HfTi2N3 (P-3m1)
functional: DFT-PBEsol
density of states within about 0.4 eV of the Fermi energy: 0.358 states/eV per atom

Sn2Si3Ge3C2 (P3m1)
functional: DFT-PBEsol
density of states within about 0.4 eV of the Fermi energy: 0.202 states/eV per atom

δ-TiN, O_{N}, sublattice concentration 1/16
functional: DFT-PBEsol
density of states within about 0.4 eV of the Fermi energy: 0.417 states/eV per atom

L12 Pt3Mn, Cu_{Mn}, sublattice concentration 1/8
functional: DFT-r2SCAN
density of states within about 0.4 eV of the Fermi energy: 0.737 states/eV per atom
spin polarisation of the electronic states near the Fermi level: 10.25 %
net μ_spin per cell: 32.37 μB
highest spin magnetic moment among all atomic sites: 4.086 μB

Si2CGe (P3m1, #156), neutral Si_{Ge} (site 1 of 3), 36-atom supercell
functional: DFT-PBEsol
density of states within about 0.4 eV of the Fermi energy: 0.193 states/eV per atom

BaPbNb2O6 (P4/mmm)
functional: DFT-PBE
density of states within about 0.4 eV of the Fermi energy: 0.286 states/eV per atom

NbW2Mo2 (I4mm), Pb substituting for Mo (next to 4 Nb and 4 W), 25% Pb
functional: DFT-PBE
density of states within about 0.4 eV of the Fermi energy: 0.757 states/eV per atom

MoP (P3m1), under +1.2% of biaxial strain in the (0001) plane
functional: DFT-PBEsol
density of states within about 0.4 eV of the Fermi energy: 0.406 states/eV per atom

Sr2TiRuO6 (P4/mmm)
functional: DFT-r2SCAN
density of states within about 0.4 eV of the Fermi energy: 0.155 states/eV per atom
spin polarisation of the electronic states near the Fermi level: -86.38 %
highest spin magnetic moment among all atomic sites: 1.088 μB

WAs2 (C2/m), neutral W vacancy, 36-atom cell
functional: AM05
density of states within about 0.4 eV of the Fermi energy: 0.400 states/eV per atom

Zr2ScCN2 (P3m1, #156)
functional: PBEsol+SOC
density of states within about 0.4 eV of the Fermi energy: 0.201 states/eV per atom

LiInO (Cmmm, #65), neutral V_{Li}, -0.8% biaxial strain in the (110) plane of the ordered structure, 24-atom supercell
functional: DFT (LDA)
density of states within about 0.4 eV of the Fermi energy: 0.194 states/eV per atom